Simulation summary

the reaction SiBrI2* → SiI2* + Br* on Si-terminated C54-TiSi2(111) by optB88-vdW//rev-vdW-DF2 (remark: not checked against measurements) → reaction energy E_rxn, non-interacting separate adsorbates -0.03 eV
an extra Ca atom in organosilicate glass (SiCOH) with CH2 as a quarter of its bridges, charge +1, Fermi level at mid-gap, mean over cells' lowest sites by HSE06 on r²SCAN geometries (remark: not checked against measurements; the glass is a bond-switching model) → solution energy (atomic Ca reference) -1.69 eV
cleavage of the Ga–P bond by HF in water for the Ga(OH)2(H2O)-PH2 cluster model of GaP, 1 further explicit water, etchant at 1 mol/L, a path on which the metal first binds the new group by ωB97M-V/SMD//B3LYP-D4 (remark: this method missed its lab check; includes the metal's uptake of water; the metal may hold too few waters) → electronic energy of the reactant complex relative to the isolated reactants -51.7 kJ mol⁻¹, electronic energy of the first saddle point (Ga–F bond making with 2 H transfers) relative to the separated-reactant asymptote -19.2 kJ mol⁻¹, electronic energy of the first intermediate (bond intact, new non-water ligand on the metal) relative to the separated reactants -77.4 kJ mol⁻¹, electronic energy of TS2 (3 H transfers) relative to the separated reactants 3.6 kJ mol⁻¹, second-intermediate electronic energy (bond not yet cleaved, incoming non-water group coordinated to the metal, zero at infinitely separated reactants) -47.3 kJ mol⁻¹, ΔE(TS3, Ga–P cleavage) relative to isolated reactants -55.0 kJ mol⁻¹
amorphous indium gallium oxide (3:1 In:Ga) with one O replaced by F, on O site, pre-defect bond distances 1.97 Å to Ga and 2.12/2.19/2.32 Å to In by HSE06 (relaxed in HSE06) (remark: a learned potential made the glass; not checked against measurements; one site in one model) → trap depth E_c − E_t (−1/+1) -1.16 eV
amorphous InGaZnO4, O atom (bonded to 1 In and 2 Ga; 3.65 Å from the defect) at an O vacancy holding one H (charge +1; as H on metal; the missing O was bonded to 1 In, 2 Ga and 1 Zn; nearest metals Ga at 1.9 Å, Zn at 2.1 Å, In at 2.3 Å, Ga at 2.5 Å and Ga at 2.9 Å) by HSE06 on r²SCAN geometries (remark: such values missed their lab check; a learned potential made the glass) → ¹⁷O QCC (C_Q) 5.14 MHz
bare W(110), full inhibitor layer of phenylphosphonic acid (bound by PhPO3H2 → PC6H6O3* + ½ H2), 1.48 nm² cell, 2.0 molecules per nm² by rev-vdW-DF2//r²SCAN+rVV10 (remark: r2SCAN+rVV10 missed its lab check on layers' densities and losses) → mean per-molecule reaction energy (ΔE) -4.73 eV, reaction energy of re-inserting the least stable molecule into the layer -4.44 eV
amorphous SiO2, reaction Si-O + H2 → Si-H + H-O of one molecule with one Si-O bond, at one 1.63 Å bond picked as typical, with the attacked Si bonded to 4 O, and the leaving O to 2 Si at an angle of 142° to the bond by r²SCAN+rVV10 (remark: a learned potential made the glass) → ZPVE contribution to the reactant-complex energy (w.r.t. the infinitely separated molecule and glass) 0.03 eV, zero-point energy correction to the transition-state energy relative to the free gas and the empty glass 0.13 eV, reaction-energy zero-point correction ΔZPE (free gas and pristine glass as reference) 0.26 eV
gaseous TiF(NH3), name: amminefluorotitanium by r²SCAN-D4//ωB97X-D3(BJ) (remark: not checked against measurements; a ground state's spin is unsure) → vertical ionization energy 6.11 eV, adiabatic ionization potential 5.98 eV, vertical electron affinity (VEA) 0.44 eV, electron affinity E(optimized neutral) − E(optimized anion) 0.49 eV
RhO + F⁺ + 2e⁻ channel in the electron ionization of gas-phase RhOF by ωB97M-V//ωB97X-D3(BJ) (remark: not checked against measurements) → thermochemical onset at 0 K 21.55 eV
a bilayer of PtSSe (S-Pt-Se from the bottom) on H-MoTe2 sliding from AbA BaC to AbA CbA stacking, sites lettered from the bottom, anions in capitals, strained to a common lattice by optB86b-vdW (remark: not checked against measurements) → lattice constant a 3.569 Å, change in electrostatic potential difference across the slab (vacuum above minus vacuum below) -118.9 mV, out-of-plane 2D switchable polarisation (magnitude of ΔP_z/2) 0.526 pC/m
the gas-phase ion-pair formation e⁻ + IrOF4 → IrF4⁻ + O⁺ + e⁻ by CCSD(T)//ωB97X-D3(BJ) (remark: not checked against measurements; a large triples correction) → thermochemical onset at 0 K 11.93 eV
isolated neutral Br–In diatomic system, lowest-energy state found, with respect to the isolated atoms by scalar-relativistic r²SCAN (remark: not checked against measurements) → interaction potential at an internuclear distance of 0.3 Å 10265.9 eV, interaction potential at an internuclear distance of 0.35 Å 6957.7 eV, interaction potential at an internuclear distance of 0.4 Å 4929.3 eV, interaction potential at an internuclear distance of 0.45 Å 3470.6 eV, interaction potential at an internuclear distance of 0.5 Å 2500.1 eV, interaction potential at an internuclear distance of 0.6 Å 1409.2 eV
asymmetric 14.6° tilt grain boundary about [0001], (5 -9 4 0)/(1 -3 2 0) in hcp Ru by DFT-r2SCAN (remark: not checked against measurements) → E_GB 1.75 J/m^2
gas-phase reaction RuF → Ru + F by a collision-limit estimate on ωB97M(2)//PBE0-D3(BJ) (remark: not checked against measurements; spin-orbit coupling is treated only roughly) → common logarithm of an upper bound on the high-pressure-limit rate constant in s⁻¹ at 200 °C -29.4, common logarithm of an upper bound on the high-pressure-limit rate constant in s⁻¹ at 300 °C -21.6, common logarithm of an upper bound on the high-pressure-limit rate constant in s⁻¹ at 400 °C -16.1
beta-Ga2O3 (C2/m), Cu on Ga's site, charge -1, spin 1/2, on the Ga site with 6 O at a mean 2.00 Å, about C1 symmetry, nucleus: O with 2 Ga at 1.82 Å and 1 Cu at 1.95 Å, 1.95 Å from the atom with the most spin by r²SCAN on HSE06 geometries → electric quadrupole interaction constant eQV_zz/h of O-17 6.92 MHz, ∫(ρ↑ − ρ↓) dV over the atom's Voronoi cell 0.062 electrons
the reaction Rh(cod)* → Rh(cyclo[CH2CH2CHCHCH2CHCHCH])* + H* on Rh(211), cod: 1,5-cyclooctadiene by RPBE//rev-vdW-DF2 → intrinsic activation energy of the surface step, from the adsorbed reactant 0.69 eV
Cu(111) (clean surface), Co atom (bonded to 7 C, and to Cu of the surface) of intact adsorbed CoCp(CO)2, 1.14 nm⁻² coverage by PBEsol ΔSCF on r²SCAN+rVV10 geometries (remark: its lab check passed, but had no case like this; its calibration, in a metal, may not carry over; less sure for a transition metal in a compound) → Co 2p3/2 core-level binding energy relative to E_F (calibrated against one experimental peak) 779.17 eV
a-HfO2 functionalized with OH at 6.7 groups/nm², S atom (bonded to H and C, and to Hf of the surface) of intact adsorbed BuSH, 0.84 nm⁻² coverage by PBEsol ΔSCF on r²SCAN+rVV10 geometries (remark: its lab check passed, but had no case like this; one small patch, and a learned potential made the glass) → E_B(S 2p3/2) (adsorbate-free surface E_vac = 0, calibrated to one experimental line) 168.13 eV
gaseous MoClI, name: chloroiodomolybdenum by ωB97M-V//ωB97X-D3(BJ) (remark: not checked against measurements; probably a little low, as the bonds to iodine come out too short) → vertical electron affinity (VEA) 1.95 eV, first VDE of the corresponding monoanion 2.84 eV
rhodium aluminide (Pm-3m), isolated [111] nanowire with a diameter of 0.81 nm, made, 20-atom Al10Rh10 repeat unit, axial transport at 300 K by PBEsol + non-self-consistent spin-orbit coupling on rescaled r²SCAN geometries (remark: not checked against measurements) → ballistic conductance at E − E_F = -0.2 eV 3.04 G₀, ballistic conductance at E − E_F = -0.1 eV 3.73 G₀, ballistic conductance at E − E_F = +0.1 eV 3.31 G₀, ballistic conductance at E − E_F = +0.2 eV 4.28 G₀
isolated neutral Ar–Ru diatomic system, head-on impact, CM-frame energies, lowest electronic state obtained by scalar-relativistic Hartree-Fock (remark: not checked against measurements) → classical turning point at 1000 eV 0.564 Å, classical turning point at 3000 eV 0.3856 Å
V_O in TaN(001)/a-Al2O3/TaN(001) with 4.8 additional O/nm², site in the amorphous Al2O3 film with 3 Al bonds, 5.7 Å from the electrode's outermost plane at interface 2, 8.0×10¹³ cm⁻² by DFT-HSE06 (remark: one site in one model; includes a wider rearrangement of the stack; not checked against measurements) → formation energy with E_F at the electrode Fermi level, relative to O2 molecules 6.49 eV, O scavenging energy, site to electrode interstitial (negative if favorable) 6.01 eV, energy to move O from this site to the nearer interface (negative if favorable) 3.68 eV
amorphous mixed oxide of indium, gallium and zinc in the atomic proportions 3:2:1, O atom (bonded to 2 In and 1 Ga; 3.19 Å from the defect) at interstitial H (charge -1; as a hydroxyl; nearest metals Zn at 2.3 Å, In at 2.5 Å, Ga at 2.6 Å, In at 2.8 Å and In at 3.4 Å) by HSE06 on r²SCAN geometries (remark: such values missed their lab check; a learned potential made the glass; it may ionize in a larger cell; metals trap two of the electrons, and in HSE06 such forms are almost never as stable as charge +1) → ¹⁷O QCC (C_Q) 5.87 MHz
a-Si3N4 with 4.3 NH2/nm² and 4.3 NH/nm², reaction N-H* + HfCl4 → N-HfCl3* + HCl at a full inhibitor layer of butanal (bound by butanal → C4H8O*; 0.9 per nm²), 1.16 nm² supercell, gas pressure 10 Pa by transition-state theory on HSE06-D3(BJ)//r²SCAN+rVV10 (remark: not checked against measurements; its edge-sharing tetrahedra may be unusually reactive; one patch of a glass that a learned potential made; the slab has a lower form; with estimated vibrations) → E_a,des of the gaseous product at 250 °C (Arrhenius) 0.40 eV, common logarithm of k_des in s⁻¹ for the volatile product at 250 °C 11.9